Q: What does DFT-PBE give for Ag3NaGe2S6 [P1, #1] (remark: doubtful: the cell and its end members may not have kept one structure)?
A: The energy of mixing from Ag2GeS3 and Na2GeS3 in the Cmc21 structure is 3.660 meV/atom.

Task: estimate the DFT-PBE result for AgNa3Ge2S6 [P1, #1] (remark: doubtful: the cell and its end members may not have kept one structure).
Answer: energy of mixing from Ag2GeS3 and Na2GeS3 in the Cmc21 structure 7.365 meV/atom